Ru(PF₂)₂(PF₃)(a) → Ru(PF₂)₂(a) + PF₃(a) on the ruthenium (0001) surface / rev-vdW-DF2 (remark: this method puts whole depositions too far uphill; a ligand is bound by another atom than usual) / reaction energy for separately adsorbed reactants and products: 0.10 eV
scission of a ring bond in cyclo[CCHCHCHCHCH]*, yielding CHCHCHCHCCH*, on Mo(111) / r2SCAN+rVV10//rev-vdW-DF2 (remark: not checked against measurements) / reaction energy for separately adsorbed reactants and products: -0.50 eV
amorphous SiO2 with 4.1 OH per nm², reaction O-H* + O-Si(SiCl3)Cl2* → (O)2Si(SiCl3)Cl* + HCl (later ligand exchange; following O-H* + Si2Cl6 → O-Si(SiCl3)Cl2* + HCl; the grafted Si is bonded to one O of the surface; SiCl3 = trichlorosilyl), 1.45 nm² cell / r2SCAN+rVV10 (remark: not checked against measurements; may be largely strain; one patch of a glass that a learned potential made) / ΔE_rxn (separated products): 1.05 eV / surface reaction energy excluding product desorption: 0.75 eV / energy cost of desorbing the gaseous product from the surface: 0.30 eV